Simulation summary

Compound & Space group & System & Theory & Result \\
\hline
Co$_{2}$FeGe & No. 123 & - & r2SCAN & electric field gradient V$_{zz}$ at Co -4.05 ×10²¹ V/m²; Co-site field-gradient asymmetry parameter 0.00; absolute value of eQV_zz/h at the cobalt nucleus 41.1 MHz; max. NQR freq. (Co) 8.81 MHz; electric field gradient V$_{zz}$ at Fe 2.88 ×10²¹ V/m²; Fe-site field-gradient asymmetry parameter 0.00 \\
Y$_{3}$IrS$_{2}$ & No. 139 & - & r2SCAN & R at λ = 450 nm 38 %; R at λ = 550 nm 28 %; R at λ = 633 nm 27 %; R at λ = 650 nm 25 % \\
Mg2NbBO6 & Pnma & - & HSE06 & calculated bandgap 5.33 eV \\
Bi$_{2}$PtIrO$_{8}$ & No. 10 & Ir-193 Mossbauer data & r2SCAN & Ir IS vs. Ir metal 0.00 mm/s \\
RbCeCuSe$_{3}$ & No. 63 & - & r²SCAN+rVV10 & Cu–Se nearest-neighbor distance 2.42 Å; Ce–Se nearest-neighbor distance 2.83 Å; Rb–Se nearest-neighbor distance 3.41 Å \\
Sr$_{3}$Cu$_{3}$Si & No. 12 & - & r2SCAN & (ρλ)_max (worst transport axis) 66.7 ×10⁻¹⁶ Ω m² \\
MgHf$_{2}$Rh$_{4}$Sn & No. 166 & - & r2SCAN & saturation magnetisation μ_0M_s 0.082 T; spin polarisation P(E$_{F}$) -6 % \\
K$_{2}$P$_{2}$S$_{6}$ & No. 71 & - & r²SCAN+rVV10 & a-axis hole effective mass 0.52 m0; hole effective mass along the c axis 1.1 m0; b-axis hole effective mass 11 m0 \\
Fe(C$_{3}$H$_{6}$O)$_{2}$(SCN)$_{2}$ & No. 2 & - & r²SCAN+rVV10 & effective density of states in the valence band at 300 K 8.8e+20 cm⁻³; E(VB) − E(VB−1) in the spin channel of the valence-band maximum 1.94 eV; energy distance to the opposite-spin VBM 0.74 eV \\
La$_{2}$C$_{2}$O & No. 15 & - & r2SCAN & cell volume per atom 19.1 Å^3/atom \\
Tl$_{4}$Ce$_{3}$MnS$_{8}$ & No. 166 & - & r²SCAN+rVV10 & Mn–S nearest-neighbor distance 2.70 Å; Ce–S nearest-neighbor distance 2.80 Å; Tl–S nearest-neighbor distance 3.19 Å \\
Ba$_{2}$AuSn$_{3}$ & No. 69 & - & r2SCAN & L* (CIELAB colour) 73; a* (CIELAB colour) 1; CIELAB b* 5; CIE 1976 a,b chroma 6 \\
Sr$_{2}$CaPt$_{4}$Sn$_{3}$ & No. 115 & - & r2SCAN & absolute value of eQV_zz/h at the calcium nucleus 2.83 MHz; max. NQR freq. (Ca) 0.605 MHz \\
Hg$_{2}$TaV$_{2}$S$_{6}$ & No. 2 & - & r²SCAN+rVV10 & V–S nearest-neighbor distance 2.34 Å; Ta–S nearest-neighbor distance 2.42 Å; minimum Hg–Hg interatomic distance 2.87 Å \\
CaY$_{2}$Ni$_{9}$ & No. 166 & - & r2SCAN & D(E$_{F}$) 0.69 per eV per atom \\
Sr5Ga2Sn5 & C2/m & - & r2SCAN & ε$_{2}$ at 3 eV excluding the intraband (Drude) term 9.0; ε$_{2}$ at 5 eV excluding the intraband (Drude) term 5.8 \\
KNiCl$_{3}$ & No. 194 & - & r²SCAN+U & formation enthalpy -1.53 eV/atom \\
ZnWO$_{4}$ & No. 13 & - & r2SCAN & hole mass 5° off the ab-plane normal 1.7 m0; hole band mass in a direction inclined at 5° to [100] 1.9 m0; b-axis hole effective mass 3.8 m0 \\
CuMn$_{3}$Sn$_{2}$S$_{8}$ & No. 160 & - & r2SCAN & number of electrons in occupied 3d states per Cu atom 9.7; occupied Cu 3d band centre relative to E$_{F}$ -2.15 eV; number of electrons in occupied 3d states per Mn atom 5.3; occupied Mn 3d band centre relative to E$_{F}$ -3.24 eV; number of electrons in occupied 5s states per Sn atom 1.2; occupied Sn 5s band centre relative to E$_{F}$ -9.03 eV \\
Sc$_{3}$In$_{3}$ZrSe$_{8}$ & No. 166 & - & r²SCAN+rVV10 & real relative permittivity (n² − k²) at 633 nm 14; ε$_{2}$ at 633 nm 5.6 \\
ReH7C2O5 & P-1 & - & r²SCAN+rVV10 & average Bader volume per Re atom 9.5 Å^3; average Bader volume per H atom 5.1 Å^3; average Bader volume per C atom 8.9 Å^3; average Bader volume per O atom 14.0 Å^3 \\
Rb$_{2}$PaPuSe$_{4}$ & No. 10 & - & r²SCAN+rVV10 & formation enthalpy -1.70 eV/atom \\
CeOI$_{2}$ & No. 160 & - & r²SCAN+rVV10 & ab-plane hole mass 0.60 m0; hole effective mass along the c axis 2.6 m0 \\
ZnMnSnO$_{4}$ & No. 91 & - & r²SCAN+U shifted to the HSE06 gap & refractive index extrapolated to infinite wavelength 1.96; high-frequency dielectric constant 3.85; refractive index n (λ = 589 nm) 2.03; birefringence in the long-wavelength limit 0.002; Δn at 589 nm 0.015; optical absorption edge at 1 μm⁻¹ (direct transitions only) 2.66 eV \\